Simulation summary

## (031) orthorhombic Ga9 Ni2 Y3 surface in Immm, nonmagnetic calculation
r²SCAN results
work function Φ: 3.75 eV

## (0001) hexagonal Hf2 Sb3 Sc3 surface in P63/mcm
r²SCAN results
work function Φ: 3.17 eV

## (120) orthorhombic Ca2 Ga3 surface in Fdd2
r²SCAN results
work function Φ: 3.61 eV

## CoSn2 in I4/mcm, (101) surface
r²SCAN results
work function Φ: 4.33 eV

## SrAl5 in P6/mmm, (10-12) surface
r2SCAN+rVV10 results
work function Φ: 3.70 eV

## SrCu2Sn2 in C2/m, (100) surface
r2SCAN+rVV10 results
work function Φ: 1.99 eV

## (111) orthorhombic Au3 Ge1 La2 surface in Fmmm
r²SCAN results
work function Φ: 3.70 eV

## (103) tetragonal As1 Cu1 Hf1 Si1 surface in P4/nmm
r2SCAN+rVV10 results
work function Φ: 4.39 eV